Calculated properties

reaction PhEt* → cyclo[C(CH2CH2)CHCHCHCHCH]* + H* on Ru(10-15), PhEt: ethylbenzene by harmonic transition-state theory on r2SCAN+rVV10//rev-vdW-DF2 (remark: the same calculation in rev-vdW-DF2 missed its lab check on barriers) => log10 of the forward rate constant in s⁻¹ (200 °C) 9.2, log10 of the forward rate constant in s⁻¹ (300 °C) 9.7, log10 of the forward rate constant in s⁻¹ (400 °C) 10.1, log10 of the backward rate constant in s⁻¹ (300 °C, per site at unit coverages) 5.9, log10 of the reaction probability per collision from the gas (300 °C) 0.0
splitting of MoO(OH)* into co-products MoO* and OH* on the (110) face of molybdenum by harmonic transition-state theory on optB88-vdW//rev-vdW-DF2 (remark: the same calculation in rev-vdW-DF2 missed its lab check on barriers) => log10 of the forward rate constant in s⁻¹ (200 °C) 7.8, log10 of the forward rate constant in s⁻¹ (300 °C) 8.7, log10 of the forward rate constant in s⁻¹ (400 °C) 9.4, log10 of the backward rate constant in s⁻¹ (300 °C, per site at unit coverages) 10.1